Compound	Symmetry	Theory	E_ST(h⁺) [eV]	Depth of the hole polaron level [eV]
Rb2LiLuCl6 (rubidium lithium lutetium chloride)	I4/m	r²SCAN+rVV10	0.90	2.80
PbSb2O6-type SrSb2O6	-	r²SCAN+rVV10	0.77	2.03
LaYO2Br2	P4mm	r²SCAN+rVV10	0.30	1.27
scheelite-type CaMoO4	I41/a	r²SCAN	0.41	1.36
ZrGeO4	I41/a	r²SCAN	0.47	1.49
B4O5S	P21/m	r²SCAN+rVV10	0.42	1.10
BaSn(BO3)2	R-3	r²SCAN	0.89	2.29
Li4CaCdO4 (lithium calcium cadmium oxide)	P2/m	r²SCAN	0.46	1.19
CsK4F5	I4/m	r²SCAN	1.07	4.09